Simulation summary

crystal	symmetry	method	result
tetragonal Rb₂SCl₄	I4/mmm, tetragonal	HSE06	theoretical band gap 3.49 eV
rhombohedral IrTaNbO₇	R3m, rhombohedral	r²SCAN+rVV10	volume 14.0 Å³ per atom